Calculated properties

paraelectric antimony sulfoiodide (Pnma) by r²SCAN+rVV10 => frequency of the softest optical mode at the Brillouin-zone center 25 cm^-1, highest zone-centre vibrational frequency including the LO shift 331 cm^-1, mean infrared-active phonon frequency 31 cm^-1
GaNaTe2 (I4/mcm) by r²SCAN+rVV10 => frequency of the softest optical mode at the Brillouin-zone center 65 cm^-1, highest zone-centre vibrational frequency including the LO shift 233 cm^-1
CuAu-ordered AlAs2Ga by r²SCAN+rVV10 => frequency of the softest optical mode at the Brillouin-zone center 92 cm^-1, highest zone-centre vibrational frequency including the LO shift 397 cm^-1
Br2Ge3I2Te (P-3m1) by r²SCAN+rVV10 => frequency of the softest optical mode at the Brillouin-zone center -68 cm^-1, highest zone-centre vibrational frequency including the LO shift 197 cm^-1
palladium hydride (Fm-3m) by DFT-r2SCAN => frequency of the softest optical mode at the Brillouin-zone center -243 cm^-1, maximum phonon frequency ω_max at the Gamma point (no NAC) -243 cm^-1
KLaCdAs2 (Cmc21) by r²SCAN+rVV10 => frequency of the softest optical mode at the Brillouin-zone center 55 cm^-1, highest zone-centre vibrational frequency including the LO shift 204 cm^-1
cubic sodium thiophosphate by r²SCAN+rVV10 => frequency of the softest optical mode at the Brillouin-zone center 81 cm^-1, highest zone-centre vibrational frequency including the LO shift 557 cm^-1, mean infrared-active phonon frequency 94 cm^-1
ClISn (Pca21) by r²SCAN+rVV10 => frequency of the softest optical mode at the Brillouin-zone center 30 cm^-1, highest zone-centre vibrational frequency including the LO shift 258 cm^-1, lowest principal value of static εr 14.21
cesium silver bismuth bromide (Fm-3m) by r²SCAN+rVV10 => frequency of the softest optical mode at the Brillouin-zone center -15 cm^-1, highest zone-centre vibrational frequency including the LO shift 183 cm^-1
AsCaLi (P63/mmc) by r²SCAN+rVV10 => frequency of the softest optical mode at the Brillouin-zone center 77 cm^-1, maximum phonon frequency ω_max 458 cm^-1
petedunnite (CaO6Si2Zn) (C2/c) by r²SCAN+rVV10 => frequency of the softest optical mode at the Brillouin-zone center 110 cm^-1, highest zone-centre vibrational frequency including the LO shift 1130 cm^-1
HgO4U (R-3m) by r²SCAN+rVV10 => frequency of the softest optical mode at the Brillouin-zone center 73 cm^-1, highest zone-centre vibrational frequency including the LO shift 646 cm^-1, mean infrared-active phonon frequency 173 cm^-1